Compound	Space group	Theory	Result
hexagonal intermetallic RbCd5	#191	r2SCAN+SOC	electronic density of states near the Fermi level (within about 0.2 eV) 0.407 states/eV per atom
Ru3RhSn8	P422	DFT-HSE06	electronic density of states near the Fermi level (within about 0.4 eV) 0.397 states/eV per atom; max. Γ phonon freq. (computed cell) 243.1 cm⁻¹; ΔE_mix vs. I4/mcm RuSn2 and I4/mcm RhSn2 -3.024 meV atom⁻¹